formula & space group & case & functional & 50% quantile of the κL-weighted phonon frequency distribution [cm^-1] & 90% quantile of the κL-weighted phonon frequency distribution [cm^-1] \\
\hline
NiTaO4 & I41md & at 300 K & r2SCAN+U & 66 & 228 \\
Ba3MnSn2O9 & P-3m1 & 600 K & r2SCAN+U & 64 & 216 \\
Hg2GeO4 & Fddd & 600 K & r2SCAN+rVV10 & 40 & 147 \\
Co21Ge2B6 & Fm-3m & 600 K & DFT (r2SCAN) & 70 & 200 \\